{"formula": "PmB6", "sg": "Pm-3m", "xc": "r²SCAN", "bulk modulus [GPa]": 182}
{"formula": "Li2Ag4Be3Ge3S12", "sg": "#7", "case": "gallium atom occupying a germanium lattice site (Ga_{Ge})", "xc": "the study of a defect (r2SCAN, against HSE06's band edges)", "defect's formation energy in mid-gap, under the growth that favours it [eV]": 0.06}
{"formula": "NiIr3", "sg": "#194", "xc": "r²SCAN", "largest atomic moment [μB]": 0.97, "magnetisation [T]": 0.57, "size of the spin polarisation at Fermi level [%]": 27, "lead of parallel spins over the best other order [meV per magnetic atom]": 34}
{"formula": "K2Mo3Se4", "sg": "Pm-3m", "xc": "r²SCAN", "density [g/cm³]": 4.87, "cohesive energy [eV/atom]": 4.02}
{"formula": "K2Ba3Hf2O5ClF5", "sg": "P4/nmm", "case": "(001) surface, against: CdTe", "xc": "HSE06, as a correction to r2SCAN+rVV10", "ionisation energy by HSE06 [eV]": 5.88, "electron affinity by HSE06 [eV]": 0.76}
{"formula": "Sc2GeTe", "sg": "#63", "xc": "r²SCAN", "volume [Å³/atom]": 22.3}
{"formula": "Zr3Ni3Sb4", "sg": "#220", "xc": "r2SCAN+rVV10", "formation energy [eV/atom]": -0.74}
{"formula": "Pb4Ru4O13", "sg": "#216", "case": "element: O", "xc": "r²SCAN", "mean binding energy of O in the voids [eV per atom]": -0.350, "swelling on filling with O [%]": 1.3, "energy above rivals once filled with O [meV per atom]": 25}
{"formula": "Cr2P4O13", "sg": "#14", "case": "(11-1)-oriented surface", "xc": "r2SCAN+U", "surface energy [J/m2]": 0.83}
{"formula": "sinoite (Si2ON2)", "xc": "GGA-PBEsol", "bulk modulus [GPa]": 125}
{"formula": "ZnSiAs2", "sg": "#33", "xc": "r²SCAN", "density [g/cm³]": 4.70, "energy above competing phases [meV/atom]": 8, "cohesive energy [eV/atom]": 3.23, "observed": "ZnSiAs2 (chalcopyrite, I-42d): density 4.7 g/cm³"}
{"formula": "MgZrNi4", "sg": "F-43m", "xc": "r²SCAN", "bulk modulus [GPa]": 167}
{"formula": "SrLaHfTaO7", "sg": "Imma", "xc": "r²SCAN", "formation energy [eV/atom]": -3.60}
{"formula": "Ni4TaW3O16", "sg": "P2", "case": "share: 15", "xc": "HSE06 with 15% exact exchange", "band gap by HSE06 with 15% exact exchange [eV]": 0.00}
{"formula": "ordered Hf0.25Ti0.75GeSb", "sg": "#51", "xc": "r²SCAN", "calculated band gap [eV]": 0.00}
{"formula": "NaHf2Ta4Bi2", "sg": "#139", "case": "(001)-oriented surface", "xc": "PET-MAD, on structures that it relaxed and DFT didn't", "remark": "on (001), next to Bi and Hf", "barrier to splitting gaseous H2 by a learned potential, which relaxed the structures [eV]": 1.89, "transition-state energy for splitting H2 by a learned potential, which relaxed the structures [eV]": 1.89}